Task: estimate the r2SCAN+rVV10 result for Im-3m Li(100) on Pnma ZrPtGe(001), fit 3.
Answer: ideal work of separation 2.44 J/m², closest atomic contact across the interface 2.45 Å and work function of Li minus that of ZrPtGe -1.67 eV

Task: estimate the r2SCAN+rVV10 result for Sc(0001) on LaOCl(001) (matlockite structure) (remark: this method failed a lab check: a work of adhesion's change between two substrates).
Answer: ideal work of separation 0.890 J/m², min(W_sep, 2γ_metal) 0.892 J/m² and Young–Dupré contact angle 114 °

Q: What does r2SCAN+rVV10 give for trigonal PtSe2 (0001) grown on NaTl-type LiGa (111)?
A: The ideal work of separation is 0.814 J/m², the closest atomic contact across the interface is 2.43 Å and the work function of PtSe2 minus that of LiGa is 1.82 eV.

Task: estimate the r2SCAN+rVV10 result for orthorhombic MoP2 (010) grown on TiO2 (101) (I41/amd) (remark: this method failed a lab check: work of separation).
Answer: ideal work of separation 0.471 J/m²

Q: What does r2SCAN+rVV10 give for rock-salt ThP (100) grown on β-Mo2N (001)?
A: The ideal work of separation is 2.67 J/m², the closest atomic contact across the interface is 2.41 Å and the work function of ThP minus that of Mo2N is -0.869 eV.

Task: estimate the r2SCAN+rVV10 result for α-Ta (110) grown on tetragonal BaMoO4 (001), lattice match 2 (remark: this method failed a lab check: work of separation).
Answer: ideal work of separation 1.95 J/m²

Q: What does r2SCAN+rVV10 give for C2/m NbAs2(20-1) on F-43m BeTe(110) (remark: this method failed a lab check: work of separation)?
A: The ideal work of separation is 0.585 J/m².

Q: What does r2SCAN+rVV10 give for perovskite YCrO3 (100) grown on cubic Si (110), lattice match 2?
A: The ideal work of separation is 2.41 J/m², the closest atomic contact across the interface is 1.69 Å and the interfacial dipole is -1.34 eV.